Calculated properties

- Y$_2$SSeH$_2$ (P$\bar{3}$m1, No. 164), neutral Va$_{Y}$, 24-atom supercell: PBEsol+SOC (remark: doubtful: the moment doesn't fit the electron count, so bands are partly filled on this k-mesh) net magnetic moment of the simulation cell (spin only) 2.647 Bohr magnetons, maximum local spin moment 0.162 Bohr magnetons, largest absolute orbital contribution to an atom's magnetic moment 0.006 Bohr magnetons
- W$_4$Te$_3$S$_5$ (Pm, No. 6): vdW-DF2 theoretical VBM–CBM gap 0.00 eV